Computed values

Within r²SCAN+rVV10, Pm-3m NiAl(110) on P213 ZrOS(110) (remark: this method failed a lab check: work of separation) is found to have an interface separation energy of 1.22 J m⁻².
Within r²SCAN+rVV10, P-4m2 InGaSb2(100) [zincblende (110)] on F-43m InAs(110) is found to have an interface separation work (W_sep) of 1.30 J m⁻², a smallest atom-to-atom distance between the two slabs of 2.61 Å and a potential energy step across the interfacial dipole layer of -0.15 eV.
Within r²SCAN+rVV10, Pnma NiSi(011) on Cmcm LaRh(010) is found to have an interface separation energy of 2.77 J m⁻², a shortest nearest-neighbour distance across the interface of 2.37 Å and a contact potential of 1.90 eV.
a film of MoSe2(0001) on Mg4Nb2O9(0001) was studied in r²SCAN+rVV10, where its interface separation energy equals 0.39 J m⁻², its shortest nearest-neighbour distance across the interface equals 2.86 Å and its dipole potential step across the interface equals -0.74 eV.
a film of Ir(100) on ScAlN2(110) [wurtzite (10-10)] was studied in r²SCAN+rVV10 (remark: this method failed a lab check: work of separation), where its interface separation energy equals 3.21 J m⁻².
Within r²SCAN+rVV10, a film of BaHCl(101) on RbTbS2(10-14) is found to have an interface separation energy of 0.64 J m⁻², a shortest nearest-neighbour distance across the interface of 2.30 Å and a dipole potential step across the interface of 0.83 eV.
a film of cubic GeTe(111) on InSe(0001) [P63/mmc] was studied in r²SCAN+rVV10, where its interface separation energy equals 0.34 J m⁻², its shortest nearest-neighbour distance across the interface equals 3.32 Å and its dipole potential step across the interface equals -0.07 eV.
Within r²SCAN+rVV10, a film of TbAs(100) on V2Se9(110) (remark: this method failed a lab check: work of separation) is found to have an interface separation energy of 0.68 J m⁻².
Within r²SCAN+rVV10, a film of MnGa(001) on Ta(110) is found to have an interface separation energy of 4.63 J m⁻² and a shortest nearest-neighbour distance across the interface of 2.68 Å.
Within r²SCAN+rVV10, a film of NiSi(001) on tetragonal YSi2(103) is found to have an interface separation energy of 2.23 J m⁻², a shortest nearest-neighbour distance across the interface of 2.25 Å and a contact potential of 0.41 eV.
Within r²SCAN+rVV10, a film of As2Te3(001) on TiO2(112) [I41/amd] is found to have an interface separation energy of 0.24 J m⁻², a shortest nearest-neighbour distance across the interface of 2.89 Å and a dipole potential step across the interface of -0.62 eV.
Within r²SCAN+rVV10, a film of SnO2(100) on SrO2(001) is found to have an interface separation energy of 0.35 J m⁻², a shortest nearest-neighbour distance across the interface of 2.54 Å and a dipole potential step across the interface of 0.97 eV.
Within r²SCAN+rVV10, a film of ZrSe2(0001) on Nb2O5(111) is found to have an interface separation energy of 0.33 J m⁻², a shortest nearest-neighbour distance across the interface of 2.82 Å and a dipole potential step across the interface of -0.27 eV.
a film of MnPt(110) on LuPd(111) was studied in r²SCAN+rVV10, where its interface separation energy equals 3.13 J m⁻², its shortest nearest-neighbour distance across the interface equals 2.56 Å and its contact potential equals 0.55 eV.
a film of TaO2(100) on hexagonal Co(0001) was studied in r²SCAN+rVV10, where its interface separation energy equals 1.95 J m⁻², its shortest nearest-neighbour distance across the interface equals 2.00 Å and its contact potential equals -0.48 eV.
Within r²SCAN+rVV10, Fd-3m Ge(110) on Pnma SrH2(100) is found to have an interface separation energy of 1.24 J m⁻², a shortest nearest-neighbour distance across the interface of 1.60 Å and a dipole potential step across the interface of 0.26 eV.